Calculated properties

1. Ni2Al3 [#164], bound He–vacancy pair, with the vacancy on the Al site,, most stable Al vacancy site, He with 5 Ni and 3 Al neighbors: DFT-r2SCAN shortest helium-nickel distance 2.19 Å, shortest helium-aluminum distance 2.60 Å, d(He–V_Al) with the vacancy at the nearest ideal Al site 0.40 Å